Simulation summary

compound	theory	remark	result
CH₂ on Ru(0001)	RPBE//rev-vdW-DF2	the same calculation in rev-vdW-DF2 missed its lab check	formation energy (against CH4(g) and H2(g)) 0.94 eV
Si(CH3)2(OH) adsorbed on Mo(110)	optB88-vdW//rev-vdW-DF2	the same calculation in rev-vdW-DF2 missed its lab check	formation energy (against CH4(g), SiH4(g), H2O(g) and H2(g)) -1.90 eV